DFT results

SCAN+rVV10 predicts that LaRhGa3 in I4mm has a density of electronic states g(E) within roughly 0.2 eV on either side of the Fermi level of 0.563 states/eV per atom.
r2SCAN gives the (001) surface of Sc6Ru5Ag in Immm (6.7 Å film) a density of electronic states g(E) within roughly 0.2 eV on either side of the Fermi level of 0.908 states/eV per atom.
TM predicts that a film, in (100) orientation, of Ru4Ni3 (~8 Å thick ({221} of the parent cubic lattice), outermost Ru replaced by Ir) has a density of electronic states g(E) within roughly 0.2 eV on either side of the Fermi level of 1.398 states/eV per atom.
PBEsol predicts that a film, in (100) orientation, of Mn5Ge (~7 Å thick, outermost Mn replaced by Cu) (remark: doubtful: the cells may be in different spin or electronic states, so their differences needn't come from the stated change) has a density of electronic states g(E) within roughly 0.2 eV on either side of the Fermi level of 0.736 states/eV per atom, a spin polarisation near the Fermi level of -2.44 % and a maximum spin magnetic moment on a single atom of 3.533 Bohr magnetons.
OFR2 gives the (100) surface of Ru3Ga2Al in Cmmm (8.4 Å film) a density of electronic states g(E) within roughly 0.2 eV on either side of the Fermi level of 1.004 states/eV per atom.
TM gives SrCuGe in P-6m2 a density of electronic states g(E) within roughly 0.2 eV on either side of the Fermi level of 0.585 states/eV per atom and an average v_F of 5.026 10⁵ m/s.
r2SCAN predicts that a (100)-oriented surface of tetragonal SrCoRuGe2 in #119 (thickness t = 6.2 Å) has a density of electronic states g(E) within roughly 0.2 eV on either side of the Fermi level of 0.675 states/eV per atom.
HSEsol predicts that a (100)-oriented surface of tetragonal Pt2Sn in #139 (thickness t = 5.9 Å) has a density of electronic states g(E) within roughly 0.2 eV on either side of the Fermi level of 0.414 states/eV per atom.
LDA predicts that rhombohedral LaYGeSe in #160 has a density of electronic states g(E) within roughly 0.2 eV on either side of the Fermi level of 0.259 states/eV per atom and an average v_F of 3.911 10⁵ m/s.
WC predicts that the (100) surface of VO in P4/nmm (9.8 Å film) has a density of electronic states g(E) within roughly 0.2 eV on either side of the Fermi level of 0.412 states/eV per atom.
HSE06 gives a (010)-oriented surface of orthorhombic Ti2AgAl3 in #65 (thickness t = 6.2 Å) a density of electronic states g(E) within roughly 0.2 eV on either side of the Fermi level of 0.637 states/eV per atom.
r2SCAN gives the (10-10) surface of Ti2CuAl3 in P63/mmc (8.9 Å film) a density of electronic states g(E) within roughly 0.2 eV on either side of the Fermi level of 0.622 states/eV per atom, a spin polarisation near the Fermi level of -14.72 % and a maximum spin magnetic moment on a single atom of 0.892 Bohr magnetons.